DFT results

harmonic transition-state theory on r²SCAN+rVV10//rev-vdW-DF2 run on the reaction CH3C(CH2)C(CH3)CHO* + O* → CH3C(CH)C(CH3)CHO* + OH* on Ru(10-15) (remark: the same calculation in rev-vdW-DF2 missed its lab check on barriers) finished: log₁₀(k1/s⁻¹), forward step, per site with θ = 1 for each adsorbed reactant, T = 200 °C = -6.7, log₁₀(k1/s⁻¹), forward step, per site with θ = 1 for each adsorbed reactant, T = 300 °C = -3.2, log₁₀(k1/s⁻¹), forward step, per site with θ = 1 for each adsorbed reactant, T = 400 °C = -0.7, log10(k_rev/s⁻¹) at 300 °C, per site at unit coverages = 1.8
harmonic transition-state theory on r²SCAN+rVV10//rev-vdW-DF2 run on the reaction CHCHCHCCH* → CHCHCHC* + CH* on Si-terminated CoSi2(111) (remark: the same calculation in rev-vdW-DF2 missed its lab check on barriers; the surface itself rearranges) finished: 200 °C forward rate constant, log10(k/s⁻¹) = -11.1, 300 °C forward rate constant, log10(k/s⁻¹) = -6.9, 400 °C forward rate constant, log10(k/s⁻¹) = -3.9, log10(k_rev/s⁻¹) at 300 °C, per site at unit coverages = 5.3
harmonic transition-state theory on r²SCAN+rVV10//rev-vdW-DF2 run on breakdown of COH already adsorbed on molybdenum (110) into OH* and adsorbed C (remark: the same calculation in rev-vdW-DF2 missed its lab check on barriers) finished: 200 °C forward rate constant, log10(k/s⁻¹) = 4.7, 300 °C forward rate constant, log10(k/s⁻¹) = 6.0, 400 °C forward rate constant, log10(k/s⁻¹) = 7.0, log10(k_rev/s⁻¹) at 300 °C, per site at unit coverages = -7.7
harmonic transition-state theory on rev-vdW-DF2 run on reaction Ru(cyclo[CCHCHCHCHCH])(chd)* → Ru(chd)* + cyclo[CCHCHCHCHCH]* on Al-terminated RuAl(100), chd: 1,3-cyclohexadiene (remark: this method missed its lab check on barriers; the saddle has no imaginary mode on a rigid slab) finished: 200 °C forward rate constant, log10(k/s⁻¹) = 4.0, 300 °C forward rate constant, log10(k/s⁻¹) = 5.5, 400 °C forward rate constant, log10(k/s⁻¹) = 6.6, log10(k_rev/s⁻¹) at 300 °C, per site at unit coverages = 6.7
harmonic transition-state theory on optB88-vdW//rev-vdW-DF2 run on the reaction AlBr* → Al* + Br* on Al-terminated Al3Ta(110) (remark: the same calculation in rev-vdW-DF2 missed its lab check on barriers; the surface itself rearranges; the saddle is mainly another motion than the bond's breaking) finished: 200 °C forward rate constant, log10(k/s⁻¹) = 11.3, 300 °C forward rate constant, log10(k/s⁻¹) = 11.5, 400 °C forward rate constant, log10(k/s⁻¹) = 11.7
harmonic transition-state theory on r²SCAN+rVV10//rev-vdW-DF2 run on reaction HCN* → CN* + H* on Si-terminated ZrSi2(021) (axes c < a < b) (remark: the same calculation in rev-vdW-DF2 missed its lab check on barriers; the surface itself rearranges) finished: 200 °C forward rate constant, log10(k/s⁻¹) = 0.8, 300 °C forward rate constant, log10(k/s⁻¹) = 3.1, 400 °C forward rate constant, log10(k/s⁻¹) = 4.6, log10(k_rev/s⁻¹) at 300 °C, per site at unit coverages = -0.3, common logarithm of the reaction probability per molecule striking the surface from the gas at 300 °C = 0.0
harmonic transition-state theory on RPBE//rev-vdW-DF2 run on the reaction PF2O* → PFO* + F* on Ir(111) finished: 200 °C forward rate constant, log10(k/s⁻¹) = -2.9, 300 °C forward rate constant, log10(k/s⁻¹) = -0.1, 400 °C forward rate constant, log10(k/s⁻¹) = 1.8, log10(k_rev/s⁻¹) at 300 °C, per site at unit coverages = 5.8
harmonic transition-state theory on RPBE//rev-vdW-DF2 run on dissociation step *CF3C(O)CC(CF3)O → *CC(CF3)O + *CF3CO on the (111) facet of Rh finished: 200 °C forward rate constant, log10(k/s⁻¹) = 4.2, 300 °C forward rate constant, log10(k/s⁻¹) = 5.6, 400 °C forward rate constant, log10(k/s⁻¹) = 6.7, log10(k_rev/s⁻¹) at 300 °C, per site at unit coverages = 3.7
harmonic transition-state theory on rev-vdW-DF2 run on the reaction N(CH3)2* → CH3NCH2* + H* on Ni/Si-terminated NiSi(111) (remark: this method missed its lab check on barriers) finished: 200 °C forward rate constant, log10(k/s⁻¹) = 3.7, 300 °C forward rate constant, log10(k/s⁻¹) = 5.2, 400 °C forward rate constant, log10(k/s⁻¹) = 6.2, log10(k_rev/s⁻¹) at 300 °C, per site at unit coverages = 1.0
harmonic transition-state theory on RPBE//rev-vdW-DF2 run on NH2N* → NHN* + H* on Hf/N-terminated HfN(100) (remark: the program warned about an electronic state) finished: 200 °C forward rate constant, log10(k/s⁻¹) = 6.5, 300 °C forward rate constant, log10(k/s⁻¹) = 7.7, 400 °C forward rate constant, log10(k/s⁻¹) = 8.6, log10(k_rev/s⁻¹) at 300 °C, per site at unit coverages = 0.0
harmonic transition-state theory on rev-vdW-DF2 run on reaction chd* → cyclo[CH2CHCHCHCHCH]* + H* on Si-terminated C54-TiSi2(111), chd: 1,3-cyclohexadiene (remark: this method missed its lab check on barriers) finished: 200 °C forward rate constant, log10(k/s⁻¹) = 7.3, 300 °C forward rate constant, log10(k/s⁻¹) = 8.4, 400 °C forward rate constant, log10(k/s⁻¹) = 9.2, log10(k_rev/s⁻¹) at 300 °C, per site at unit coverages = 8.2, common logarithm of the reaction probability per molecule striking the surface from the gas at 300 °C = -2.9
harmonic transition-state theory on rev-vdW-DF2 run on dissociation of adsorbed CH3CHCH into CH3CCH* and H* on Si-terminated NiSi2(111) (remark: this method missed its lab check on barriers) finished: 200 °C forward rate constant, log10(k/s⁻¹) = -0.7, 300 °C forward rate constant, log10(k/s⁻¹) = 1.5, 400 °C forward rate constant, log10(k/s⁻¹) = 3.0, log10(k_rev/s⁻¹) at 300 °C, per site at unit coverages = 5.3
harmonic transition-state theory on r²SCAN+rVV10//rev-vdW-DF2 run on SiH3N(CH3)2* dissociation to N(CH3)2* + SiH3* on Mo3Si(110)-Si (remark: the same calculation in rev-vdW-DF2 missed its lab check on barriers; the barrier may be too low, as DFT didn't follow the whole path) finished: 200 °C forward rate constant, log10(k/s⁻¹) = -3.1, 300 °C forward rate constant, log10(k/s⁻¹) = -0.1, 400 °C forward rate constant, log10(k/s⁻¹) = 2.0, log10(k_rev/s⁻¹) at 300 °C, per site at unit coverages = 3.1, common logarithm of the reaction probability per molecule striking the surface from the gas at 300 °C = 0.0
harmonic transition-state theory on RPBE//rev-vdW-DF2 run on reaction Al(dmap)Cl2* → AlCl2* + dmap* on Al/Ni-terminated NiAl(110), dmap: 1-dimethylamino-2-propoxide (remark: an adsorbate has partly split; DFT didn't follow the whole path) finished: 200 °C forward rate constant, log10(k/s⁻¹) = 1.2, 300 °C forward rate constant, log10(k/s⁻¹) = 3.3, 400 °C forward rate constant, log10(k/s⁻¹) = 4.8
harmonic transition-state theory on rev-vdW-DF2 run on surface reaction Ta(CH3)(NH3)Cl2* → Ta(NH3)Cl2* + CH3* on the N termination of ε-phase TaN(10-11) (remark: this method missed its lab check on barriers) finished: 200 °C forward rate constant, log10(k/s⁻¹) = 9.4, 300 °C forward rate constant, log10(k/s⁻¹) = 10.2, 400 °C forward rate constant, log10(k/s⁻¹) = 10.7, log10(k_rev/s⁻¹) at 300 °C, per site at unit coverages = 5.2
harmonic transition-state theory on r²SCAN+rVV10//rev-vdW-DF2 run on dissociation step *CHCHC → *CHC + *CH on the (111) facet of Ni (remark: the same calculation in rev-vdW-DF2 missed its lab check on barriers) finished: 200 °C forward rate constant, log10(k/s⁻¹) = 4.2, 300 °C forward rate constant, log10(k/s⁻¹) = 5.8, 400 °C forward rate constant, log10(k/s⁻¹) = 6.9, log10(k_rev/s⁻¹) at 300 °C, per site at unit coverages = 4.6
harmonic transition-state theory on r²SCAN+rVV10//rev-vdW-DF2 run on reaction RhCl3* → RhCl2* + Cl* on Si-terminated MnP-type RhSi(011) (axes b < a < c) precovered with 3.8 N(CH3)2 per nm², simulation cell of 1.58 nm² in the surface plane (remark: the same calculation in rev-vdW-DF2 missed its lab check on clean surfaces' barriers; the layer rearranges into a higher form than its reference, and a lower one may exist; an adsorbed state may be short-lived; it may split as it lands; may be too fast, as any rise to the separated fragments isn't counted) finished: 200 °C forward rate constant, log10(k/s⁻¹) = 10.0, 300 °C forward rate constant, log10(k/s⁻¹) = 10.5, 400 °C forward rate constant, log10(k/s⁻¹) = 10.8
harmonic transition-state theory on RPBE//rev-vdW-DF2 run on the reaction AlCl* → Al* + Cl* on Al/Co-terminated CoAl(110) finished: 200 °C forward rate constant, log10(k/s⁻¹) = -1.2, 300 °C forward rate constant, log10(k/s⁻¹) = 1.2, 400 °C forward rate constant, log10(k/s⁻¹) = 2.8, log10(k_rev/s⁻¹) at 300 °C, per site at unit coverages = 9.9, common logarithm of the reaction probability per molecule striking the surface from the gas at 300 °C = 0.0
harmonic transition-state theory on rev-vdW-DF2 run on the reaction CuCl* + Si* → Cu* + SiCl* on Cu(111) (remark: this method missed its lab check on barriers; the saddle is only one stage's, and another may be higher; a lower minimum lies just before the saddle; DFT didn't follow the whole path) finished: log₁₀(k1/s⁻¹), forward step, per site with θ = 1 for each adsorbed reactant, T = 200 °C = 13.0, log₁₀(k1/s⁻¹), forward step, per site with θ = 1 for each adsorbed reactant, T = 300 °C = 13.1, log₁₀(k1/s⁻¹), forward step, per site with θ = 1 for each adsorbed reactant, T = 400 °C = 13.1
harmonic transition-state theory on r²SCAN+rVV10//rev-vdW-DF2 run on conversion of Ti(CH3C(CH2)CH3)Br3* to TiBr3* plus CH3C(CH2)CH3* on the Al3Ti(110) slab terminated by aluminum (remark: the same calculation in rev-vdW-DF2 missed its lab check on barriers; may include the slab's own magnetism) finished: 200 °C forward rate constant, log10(k/s⁻¹) = 8.6, 300 °C forward rate constant, log10(k/s⁻¹) = 9.4, 400 °C forward rate constant, log10(k/s⁻¹) = 10.0
harmonic transition-state theory on optB88-vdW//rev-vdW-DF2 run on Langmuir–Hinshelwood step RuCl4* + SiCl3* → RuCl3* + SiCl4* on the mixed Ru–Si termination of RuSi(110) (structure type CsCl) (remark: the same calculation in rev-vdW-DF2 missed its lab check on barriers; the barrier may be too low, as DFT didn't follow the whole path; only an estimate, as no saddle converged) finished: log₁₀(k1/s⁻¹), forward step, per site with θ = 1 for each adsorbed reactant, T = 200 °C = -1.1, log₁₀(k1/s⁻¹), forward step, per site with θ = 1 for each adsorbed reactant, T = 300 °C = 1.4, log₁₀(k1/s⁻¹), forward step, per site with θ = 1 for each adsorbed reactant, T = 400 °C = 3.1, log10(k_rev/s⁻¹) at 300 °C, per site at unit coverages = 9.5
harmonic transition-state theory on rev-vdW-DF2 run on the reaction IrCl2* → IrCl* + Cl* on Si-terminated IrSi(011) (axes b < a < c) (remark: this method missed its lab check on barriers; the saddle has no imaginary mode on a rigid slab) finished: 200 °C forward rate constant, log10(k/s⁻¹) = 12.3, 300 °C forward rate constant, log10(k/s⁻¹) = 12.4, 400 °C forward rate constant, log10(k/s⁻¹) = 12.4, log10(k_rev/s⁻¹) at 300 °C, per site at unit coverages = 7.4
harmonic transition-state theory on rev-vdW-DF2 run on CH3CCHCCH3* → CH3CCHCCH2* + H* on Al/Rh-terminated RhAl(110) (remark: this method missed its lab check on barriers) finished: 200 °C forward rate constant, log10(k/s⁻¹) = 9.1, 300 °C forward rate constant, log10(k/s⁻¹) = 9.5, 400 °C forward rate constant, log10(k/s⁻¹) = 9.7, log10(k_rev/s⁻¹) at 300 °C, per site at unit coverages = 7.7
harmonic transition-state theory on rev-vdW-DF2 run on the reaction CNH* → CN* + H* on Si-terminated hexagonal MoSi2(10-11) (remark: this method missed its lab check on barriers) finished: 200 °C forward rate constant, log10(k/s⁻¹) = 2.7, 300 °C forward rate constant, log10(k/s⁻¹) = 4.6, 400 °C forward rate constant, log10(k/s⁻¹) = 5.9